Compound  Symmetry  System  Functional  Remark  Result
OsSi (osmium monosilicide)  Pm-3m  substrate-free layer, 3.95 nm thick, parallel to the (110) plane, number of atomic layers: 19, T: 300 K, transport axis: [1-10]  r²SCAN  not checked against measurements  width-normalized ballistic conductance at ΔE_F = -0.2 eV 20.7 G₀/nm; width-normalized ballistic conductance at ΔE_F = -0.1 eV 19.4 G₀/nm; width-normalized ballistic conductance at ΔE_F = +0.1 eV 17.2 G₀/nm; width-normalized ballistic conductance at ΔE_F = +0.2 eV 18.3 G₀/nm
AuAl₂ (purple plague)  Fm-3m  substrate-free layer, 1.06 nm thick, parallel to the (110) plane, number of atomic layers: 5, T: 300 K, transport axis: [1-10]  PBEsol + non-self-consistent spin-orbit coupling on rescaled r2SCAN geometries  not checked against measurements  G_ball/W 8.33 G₀/nm; G_ballistic/A 0.608 ×10¹⁵ S/m²; per-area ballistic conductance ratio (G/A)/(G/A)_bulk 0.914; bulk-normalized conductivity (CRTA, same τ as bulk) 0.688
CoSi (cobalt monosilicide)  P2₁3  substrate-free layer, 0.76 nm thick, parallel to the (111) plane, asymmetric 12-layer slab, Co-terminated top cut 0.71 Å above the underlying Si layer, ordered H adlayer of 3 atoms nm⁻² on top, 300 K, transport direction [1-21]  PBEsol on rescaled r2SCAN geometries  not checked against measurements; functionals differ widely on its moments  width-normalized ballistic conductance at ΔE_F = -0.2 eV 2.97 G₀/nm; width-normalized ballistic conductance at ΔE_F = -0.1 eV 3.15 G₀/nm; width-normalized ballistic conductance at ΔE_F = +0.1 eV 2.21 G₀/nm; width-normalized ballistic conductance at ΔE_F = +0.2 eV 1.98 G₀/nm
RuSi (ruthenium monosilicide)  Pm-3m  substrate-free layer, 1.44 nm thick, parallel to the (110) plane, number of atomic layers: 7, T: 300 K, transport axis: [001]  RPBE on rescaled r2SCAN geometries  not checked against measurements  width-normalized ballistic conductance at ΔE_F = -0.2 eV 13.7 G₀/nm; width-normalized ballistic conductance at ΔE_F = -0.1 eV 13.2 G₀/nm; width-normalized ballistic conductance at ΔE_F = +0.1 eV 12.6 G₀/nm; width-normalized ballistic conductance at ΔE_F = +0.2 eV 12.1 G₀/nm
TaSi2  P6222  free-standing 0.37 nm thick (10-10) film, 5 atomic layers, both faces Si-terminated and cut 0.66 Å above the next Si layer, 300 K, current along [1-210]  r²SCAN  not checked against measurements  G_ball/W 2.68 G₀/nm; G_ballistic/A 0.565 ×10¹⁵ S/m²; per-area ballistic conductance ratio (G/A)/(G/A)_bulk 1.51; bulk-normalized conductivity (CRTA, same τ as bulk) 1.59
Al₃Zr (zirconium trialuminide)  I4/mmm  substrate-free layer, 0.44 nm thick, parallel to the (101) plane, D023, 9 atomic planes, Al on top and bottom, termination cut 0.49 Å over the next Al layer, 300 K, j ∥ [010]  r²SCAN  not checked against measurements; the relaxation wasn't fully converged; magnetic here, unlike the bulk, perhaps spuriously; functionals differ widely on its moments  width-normalized ballistic conductance at ΔE_F = -0.2 eV 3.45 G₀/nm; width-normalized ballistic conductance at ΔE_F = -0.1 eV 3.30 G₀/nm; width-normalized ballistic conductance at ΔE_F = +0.1 eV 3.46 G₀/nm; width-normalized ballistic conductance at ΔE_F = +0.2 eV 4.01 G₀/nm
NbAs  I41md  free-standing 2.95 nm thick (001) film, 20 atomic layers, unlike faces with the top one Nb-terminated, with 8.3 F atoms/nm² adsorbed in an ordered layer on the top face, 300 K, current along the more conductive in-plane <100> axis  PBEsol + non-self-consistent spin-orbit coupling on rescaled r2SCAN geometries  not checked against measurements  G_ball/W 9.00 G₀/nm; G_ballistic/A 0.239 ×10¹⁵ S/m²; per-area ballistic conductance ratio (G/A)/(G/A)_bulk 5.14; bulk-normalized conductivity (CRTA, same τ as bulk) 4.36
Mo3Al  Pm-3n  free-standing 0.61 nm thick (110) film, 7 atomic layers, both faces Mo-terminated and cut 0.87 Å above the next Al layer, 300 K, current along [1-10]  RPBE on rescaled r2SCAN geometries  not checked against measurements; functionals differ widely on its moments  width-normalized ballistic conductance at ΔE_F = -0.2 eV 3.76 G₀/nm; width-normalized ballistic conductance at ΔE_F = -0.1 eV 4.06 G₀/nm; width-normalized ballistic conductance at ΔE_F = +0.1 eV 4.21 G₀/nm; width-normalized ballistic conductance at ΔE_F = +0.2 eV 3.49 G₀/nm